Simulation summary

formula  symmetry  case  functional  remark  lowest principal value of the force dipole tensor (positive when it dilates the crystal) [eV]  intermediate eigenvalue of the elastic dipole tensor (positive for lattice expansion) [eV]  P1 (elastic dipole principal values ordered P1 ≥ P2 ≥ P3, positive for dilatation of the crystal) [eV]
rock-salt titanium carbide  Fm-3m  substitutional S impurity at the Ti site (S_Ti)  GGA-PBEsol  not checked against measurements  2.1  2.1  5.7